First-principles data

WC-type vanadium nitride; DFT (r2SCAN); reaction exothermicity with solid nickel: 0.00 eV per Ni atom; relative mass increase Δm/m0 for the first Ni uptake step: 0.0 %
Al₅MoO₉ (#147); DFT (r2SCAN) (remark: the crystal is unstable); reaction exothermicity with solid nickel: 0.45 eV per Ni atom
zeta-Fe2N-type ditungsten carbide; DFT (r2SCAN) (remark: the crystal is unstable); reaction exothermicity with solid nickel: 0.20 eV per Ni atom